Calculated properties

When Mn2AsBr (P3m1) is calculated with optB88-vdW, the formation energy from the elements is -0.17 eV per atom.

We ran revPBE on ordered Si0.5Sn0.5 (P6_3/mmc) (remark: doubtful: it includes the strain energy of another functional's geometry) and found that its formation energy from the elements is 0.45 eV per atom.

When ordered Ge1.5Si1.5N4 (P-6) is calculated with DFT-LDA (remark: doubtful), the hole effective mass m_h* harmonically averaged over directions is 3.986 m_0.

When Cs2Ni3CrF12 (R-3m) is calculated with PBE+U, the formation energy from the elements is -2.64 eV per atom.

When YScGaN3 (P3m1) is calculated with GGA-PBEsol, the hole effective mass m_h* harmonically averaged over directions is 0.625 m_0.

We ran PET-MAD-S 1.6 (machine-learned potential) on W3TiSe5Te3 (Pm) (remark: doubtful: it includes the strain energy of another functional's geometry) and found that its formation energy from the elements is -0.52 eV per atom.

We ran r²SCAN on Mn2AuAl (Pmmm) ((001)-plane biaxial strain: +1.5%, cell clamped out of plane) and found that its calculated band-gap energy is 0.00 eV.

When SnCdO2 (P4mm) is calculated with PBE+D3(BJ), the theoretical density is 6.415 g cm⁻³, the mean NN distance is 2.221 Å, the a-axis length is 3.968 Å and the average Cd-site bond length (4 nearest neighbors) is 2.243 Å.